DFT results

Formula; Case; Functional; Remark; Mean initial-state O 1s binding-energy shift (relative to the same atoms without the defect) [eV]
amorphous InGaZnO4 (a-InGaZnO4); "14 O atoms (those within 4 Å of the defect) at interstitial H (charge -1; as H on metal; nearest metals Ga at 1.8 Å, In at 2.0 Å, Ga at 2.9 Å, In at 2.9 Å and In at 3.0 Å)"; r²SCAN; "not checked against measurements; a learned potential made the glass; usually not the lowest form at this charge; without the cell's charged background, about 0.2 eV higher per unit of positive charge"; -0.17